Simulation summary

Calculations on Pd7Sn (Fm-3m) with DFT (r2SCAN) yield a lightness (L*) of 84, a CIE 1976 a* coordinate of 1, a yellowness (b*) of 8 and a chroma C* of 8. With DFT (r2SCAN), we obtain for BaNi2P2 (Fddd) a width of the energy range where the principal components of Re ε differ in sign of 0.00 eV and an interband ε_2 averaged over 800–2500 nm of 35.